Computed values

Formula	System	Theory	Remark	Result
CH3CH(CH2)CH3 overlayer on CoAl(110) with both Al and Co exposed	0.91 nm² cell	optB88-vdW//rev-vdW-DF2	not checked against measurements	mean formation energy per adsorbate (1.1 per nm², against CH4(g) and H2(g)) 2.03 eV; mean formation energy per adsorbate (2.2 per nm², against CH4(g) and H2(g)) 1.99 eV; mean formation energy per adsorbate (3.3 per nm², against CH4(g) and H2(g)) 2.01 eV; mean formation energy per adsorbate (4.4 per nm², against CH4(g) and H2(g)) 2.03 eV; mean formation energy per adsorbate (5.5 per nm², against CH4(g) and H2(g)) 2.66 eV
NH adlayer on the Ru(0001) surface	1.02 nm² cell	r2SCAN+rVV10//rev-vdW-DF2	-	mean formation energy per adsorbate (1.0 per nm², against NH3(g) and H2(g)) -0.86 eV; mean formation energy per adsorbate (3.9 per nm², against NH3(g) and H2(g)) -0.76 eV; mean formation energy per adsorbate (5.9 per nm², against NH3(g) and H2(g)) -0.60 eV; mean formation energy per adsorbate (7.9 per nm², against NH3(g) and H2(g)) -0.53 eV; mean formation energy per adsorbate (9.8 per nm², against NH3(g) and H2(g)) -0.45 eV; mean formation energy per adsorbate (11.8 per nm², against NH3(g) and H2(g)) -0.31 eV
layer of surface-bound OH on (010)-oriented NiSi with nickel–silicon termination (unit cell with b < a < c)	1.16 nm² cell	RPBE//rev-vdW-DF2	not checked against measurements	mean formation energy per adsorbate (0.9 per nm², against H2O(g) and H2(g)) -0.85 eV; mean formation energy per adsorbate (6.9 per nm², against H2O(g) and H2(g)) -0.98 eV
acac overlayer on the (211) face of rhodium	1.07 nm² cell, acac: acetylacetonate	optB88-vdW//rev-vdW-DF2	not checked against measurements; a forced packing, past saturation	mean formation energy per adsorbate (5.6 per nm², against CH4(g), H2O(g) and H2(g)) 5.53 eV
an adlayer of atomic P on Al/Rh-terminated RhAl(110)	1.01 nm² cell	RPBE//rev-vdW-DF2	not checked against measurements	mean formation energy per adsorbate (13.8 per nm², against PH3(g) and H2(g)) -0.24 eV; mean formation energy per adsorbate (14.8 per nm², against PH3(g) and H2(g)) -0.17 eV; mean formation energy per adsorbate (15.8 per nm², against PH3(g) and H2(g)) -0.10 eV
atomic Co adlayer on Si-terminated CoSi2(111)	1.12 nm² cell	RPBE//rev-vdW-DF2	not checked against measurements	mean formation energy per adsorbate (0.9 per nm², against Co(s)) -0.38 eV; mean formation energy per adsorbate (2.7 per nm², against Co(s)) -0.24 eV; mean formation energy per adsorbate (5.4 per nm², against Co(s)) -0.09 eV; mean formation energy per adsorbate (8.1 per nm², against Co(s)) 0.03 eV
an adlayer of OH on Si-terminated C54-TiSi2(111)	1.36 nm² cell	optB88-vdW//rev-vdW-DF2	not checked against measurements	mean formation energy per adsorbate (0.7 per nm², against H2O(g) and H2(g)) -0.87 eV
atomic F adsorbed on Al-terminated γ-TiAl(110)	1.37 nm² cell	rev-vdW-DF2	not checked against measurements	mean formation energy per adsorbate (0.7 per nm², against F2(g)) -4.18 eV; mean formation energy per adsorbate (11.0 per nm², against F2(g)) -4.42 eV
adlayer of iPr-amd on Al/Ni-terminated NiAl(110)	1.64 nm² cell, iPr-amd: N,N'-diisopropylacetamidinate	RPBE//rev-vdW-DF2	not checked against measurements	mean formation energy per adsorbate (0.6 per nm², against CH4(g), NH3(g) and H2(g)) 8.67 eV; mean formation energy per adsorbate (1.2 per nm², against CH4(g), NH3(g) and H2(g)) 8.71 eV; mean formation energy per adsorbate (1.8 per nm², against CH4(g), NH3(g) and H2(g)) 9.35 eV
adlayer of WCp on Si-terminated tetragonal WSi2(112)	1.66 nm² cell	rev-vdW-DF2	not checked against measurements	mean formation energy per adsorbate (0.6 per nm², against W(s), CH4(g) and H2(g)) 3.83 eV; mean formation energy per adsorbate (1.2 per nm², against W(s), CH4(g) and H2(g)) 3.85 eV; mean formation energy per adsorbate (1.8 per nm², against W(s), CH4(g) and H2(g)) 3.83 eV; mean formation energy per adsorbate (2.4 per nm², against W(s), CH4(g) and H2(g)) 3.85 eV; mean formation energy per adsorbate (3.0 per nm², against W(s), CH4(g) and H2(g)) 4.10 eV; mean formation energy per adsorbate (3.6 per nm², against W(s), CH4(g) and H2(g)) 4.35 eV
Si-terminated TiSi(210) (unit cell with b < c < a) with an adsorbed layer of N(CH3)2	0.97 nm² cell	r2SCAN+rVV10//rev-vdW-DF2	not checked against measurements; the surface itself rearranges; a forced packing, past saturation	mean formation energy per adsorbate (7.2 per nm², against CH4(g), NH3(g) and H2(g)) 2.56 eV
adlayer of Cp on Mo/N-terminated β-Mo2N(001)	1.08 nm² cell	optB88-vdW//rev-vdW-DF2	not checked against measurements	mean formation energy per adsorbate (0.9 per nm², against CH4(g) and H2(g)) 3.91 eV; mean formation energy per adsorbate (1.9 per nm², against CH4(g) and H2(g)) 3.90 eV; mean formation energy per adsorbate (2.8 per nm², against CH4(g) and H2(g)) 4.10 eV; mean formation energy per adsorbate (3.7 per nm², against CH4(g) and H2(g)) 4.28 eV; mean formation energy per adsorbate (4.6 per nm², against CH4(g) and H2(g)) 4.81 eV
Cl/Co(0001) adlayer system with atomic Cl	0.85 nm² cell	rev-vdW-DF2	not checked against measurements	mean formation energy per adsorbate (9.4 per nm², against Cl2(g)) -2.08 eV; mean formation energy per adsorbate (10.6 per nm², against Cl2(g)) -1.88 eV; mean formation energy per adsorbate (14.1 per nm², against Cl2(g)) -1.19 eV
SiH overlayer on tetragonal MoSi2(110) (mixed Mo/Si termination)	1.25 nm² cell	r2SCAN+rVV10//rev-vdW-DF2	not checked against measurements	mean formation energy per adsorbate (0.8 per nm², against SiH4(g) and H2(g)) -0.79 eV; mean formation energy per adsorbate (2.4 per nm², against SiH4(g) and H2(g)) -0.65 eV; mean formation energy per adsorbate (5.6 per nm², against SiH4(g) and H2(g)) -0.63 eV; mean formation energy per adsorbate (8.0 per nm², against SiH4(g) and H2(g)) -0.61 eV; mean formation energy per adsorbate (12.0 per nm², against SiH4(g) and H2(g)) -0.50 eV; mean formation energy per adsorbate (12.8 per nm², against SiH4(g) and H2(g)) -0.40 eV
atomic Cl adlayer on Si-terminated TaSi2(10-12)	1.53 nm² cell	RPBE//rev-vdW-DF2	not checked against measurements; the surface itself rearranges; at best metastable in rev-vdW-DF2; may be far too high, as forms that rebuild the surface were set aside	mean formation energy per adsorbate (12.4 per nm², against Cl2(g)) -1.09 eV
adlayer of CH3C on the Si-terminated (10-12) surface of NbSi2	1.53 nm² cell	rev-vdW-DF2	not checked against measurements	mean formation energy per adsorbate (0.7 per nm², against CH4(g) and H2(g)) 1.33 eV; mean formation energy per adsorbate (2.6 per nm², against CH4(g) and H2(g)) 1.42 eV; mean formation energy per adsorbate (3.9 per nm², against CH4(g) and H2(g)) 1.54 eV; mean formation energy per adsorbate (4.6 per nm², against CH4(g) and H2(g)) 1.65 eV
SiCl adlayer on the Mo(321) surface	1.11 nm² cell	RPBE//rev-vdW-DF2	-	mean formation energy per adsorbate (7.2 per nm², against SiH4(g), HCl(g) and H2(g)) -1.86 eV; mean formation energy per adsorbate (9.0 per nm², against SiH4(g), HCl(g) and H2(g)) -1.56 eV; mean formation energy per adsorbate (9.9 per nm², against SiH4(g), HCl(g) and H2(g)) -1.40 eV
an adlayer of CN on Al-terminated RuAl(100)	1.07 nm² cell	optB88-vdW//rev-vdW-DF2	not checked against measurements	mean formation energy per adsorbate (0.9 per nm², against CH4(g), NH3(g) and H2(g)) 1.85 eV; mean formation energy per adsorbate (3.7 per nm², against CH4(g), NH3(g) and H2(g)) 1.90 eV; mean formation energy per adsorbate (5.6 per nm², against CH4(g), NH3(g) and H2(g)) 1.98 eV; mean formation energy per adsorbate (7.4 per nm², against CH4(g), NH3(g) and H2(g)) 2.17 eV
CH adsorbed on PtSi(011) with Si termination (axes b < a < c)	1.58 nm² cell	optB88-vdW//rev-vdW-DF2	not checked against measurements; the surface itself rearranges	mean formation energy per adsorbate (7.6 per nm², against CH4(g) and H2(g)) 1.77 eV; mean formation energy per adsorbate (8.2 per nm², against CH4(g) and H2(g)) 1.83 eV; mean formation energy per adsorbate (10.1 per nm², against CH4(g) and H2(g)) 1.93 eV
an adlayer of Cp on N/Ti-terminated TiN(100)	1.34 nm² cell	RPBE//rev-vdW-DF2	not checked against measurements	mean formation energy per adsorbate (0.7 per nm², against CH4(g) and H2(g)) 6.35 eV; mean formation energy per adsorbate (1.5 per nm², against CH4(g) and H2(g)) 6.40 eV; mean formation energy per adsorbate (2.2 per nm², against CH4(g) and H2(g)) 6.42 eV; mean formation energy per adsorbate (3.0 per nm², against CH4(g) and H2(g)) 6.60 eV; mean formation energy per adsorbate (3.7 per nm², against CH4(g) and H2(g)) 7.07 eV; mean formation energy per adsorbate (4.5 per nm², against CH4(g) and H2(g)) 7.43 eV
BH adlayer on the Ni(111) surface	0.85 nm² cell	rev-vdW-DF2	not checked against measurements	mean formation energy per adsorbate (18.9 per nm², against BH3(g) and H2(g)) -1.38 eV; mean formation energy per adsorbate (21.2 per nm², against BH3(g) and H2(g)) -1.27 eV
SiH adlayer on Si-terminated MnP-type RhSi(011) (b < a < c)	1.58 nm² cell	r2SCAN+rVV10//rev-vdW-DF2	not checked against measurements; at best metastable in rev-vdW-DF2	mean formation energy per adsorbate (13.9 per nm², against SiH4(g) and H2(g)) -0.27 eV
CN overlayer on Al3Sc(111) with both Al and Sc exposed	1.16 nm² cell	RPBE//rev-vdW-DF2	not checked against measurements; lies above a mixture of thinner and denser layers in rev-vdW-DF2	mean formation energy per adsorbate (3.4 per nm², against CH4(g), NH3(g) and H2(g)) 2.72 eV
overlayer of chlorine adatoms on the ZrSi2(021) slab terminated by Si (bulk axes c < a < b)	0.92 nm² cell	optB88-vdW//rev-vdW-DF2	not checked against measurements; the surface itself rearranges; lies above a mixture of thinner and denser layers in rev-vdW-DF2	mean formation energy per adsorbate (7.6 per nm², against Cl2(g)) -2.12 eV
an adlayer of N(CH3)2 on Si-terminated NiSi2(111)	1.15 nm² cell	rev-vdW-DF2	not checked against measurements	mean formation energy per adsorbate (0.9 per nm², against CH4(g), NH3(g) and H2(g)) 0.87 eV; mean formation energy per adsorbate (1.7 per nm², against CH4(g), NH3(g) and H2(g)) 0.86 eV; mean formation energy per adsorbate (2.6 per nm², against CH4(g), NH3(g) and H2(g)) 0.87 eV; mean formation energy per adsorbate (3.5 per nm², against CH4(g), NH3(g) and H2(g)) 0.92 eV; mean formation energy per adsorbate (4.3 per nm², against CH4(g), NH3(g) and H2(g)) 1.04 eV; mean formation energy per adsorbate (5.2 per nm², against CH4(g), NH3(g) and H2(g)) 1.26 eV
adsorbed Cp layer on the Al-terminated Al3Ta(110) surface	1.4 nm² cell	optB88-vdW//rev-vdW-DF2	not checked against measurements; a forced packing, past saturation	mean formation energy per adsorbate (5.0 per nm², against CH4(g) and H2(g)) 5.84 eV
SiCl adsorbed on IrSi(011) with Si termination (axes b < a < c)	1.57 nm² cell	rev-vdW-DF2	not checked against measurements; at best metastable in rev-vdW-DF2	mean formation energy per adsorbate (8.9 per nm², against SiH4(g), HCl(g) and H2(g)) -1.58 eV
SiH adlayer on the Ru/Si-terminated RuSi(110) surface (CsCl structure)	0.97 nm² cell	optB88-vdW//rev-vdW-DF2	not checked against measurements; at best metastable in rev-vdW-DF2	mean formation energy per adsorbate (9.3 per nm², against SiH4(g) and H2(g)) -0.44 eV
an adlayer of CN on Si/Ti-terminated Ti5Si3(0001)	1.44 nm² cell	rev-vdW-DF2	not checked against measurements; the program warned about an electronic state	mean formation energy per adsorbate (0.7 per nm², against CH4(g), NH3(g) and H2(g)) 0.24 eV; mean formation energy per adsorbate (2.8 per nm², against CH4(g), NH3(g) and H2(g)) 0.75 eV; mean formation energy per adsorbate (3.5 per nm², against CH4(g), NH3(g) and H2(g)) 1.04 eV; mean formation energy per adsorbate (4.2 per nm², against CH4(g), NH3(g) and H2(g)) 1.23 eV
an adlayer of atomic C on Ni-terminated δ-Ni2Si(100) (axes b < a < c)	1.05 nm² cell	RPBE//rev-vdW-DF2	not checked against measurements; the surface itself rearranges	mean formation energy per adsorbate (3.8 per nm², against CH4(g) and H2(g)) 2.92 eV; mean formation energy per adsorbate (5.7 per nm², against CH4(g) and H2(g)) 3.04 eV
NH/ScSi(010) adlayer (Sc/Si-terminated substrate, cell axes c < a < b)	1.16 nm² cell	rev-vdW-DF2	not checked against measurements; the surface itself rearranges	mean formation energy per adsorbate (8.6 per nm², against NH3(g) and H2(g)) -0.62 eV; mean formation energy per adsorbate (10.3 per nm², against NH3(g) and H2(g)) -0.64 eV
Si-terminated HfSi(210) (unit cell with b < c < a) with an adsorbed layer of CH3O	1.07 nm² cell	rev-vdW-DF2	not checked against measurements; the surface itself rearranges; at best metastable in rev-vdW-DF2	mean formation energy per adsorbate (10.3 per nm², against CH4(g), H2O(g) and H2(g)) 0.22 eV